First-principles data

We ran r2SCAN+rVV10 on a bilayer of α-In2Se3-type In2S3 (fourfold side down) on α-In2Se3-type In2S3 (fourfold side up) in AcBbA BcCaB stacking (sites lettered from the bottom, anions in capitals, in an applied vertical field D/ε0, positive upward, atoms held fixed, steps are vacuum above minus below, without the applied field's own drop) (remark: not checked against measurements) and found that its step in electrostatic potential at an applied E-field of -2 V nm⁻¹ is -3055.6 mV, its step in electrostatic potential at an applied E-field of -1 V nm⁻¹ is -1517.7 mV, its step in electrostatic potential at an applied E-field of -0.4 V nm⁻¹ is -595.3 mV, its step in electrostatic potential at an applied E-field of 0 V nm⁻¹ is 19.6 mV, its step in electrostatic potential at an applied E-field of 0.4 V nm⁻¹ is 635.2 mV and its step in electrostatic potential at an applied E-field of 1 V nm⁻¹ is 1557.1 mV.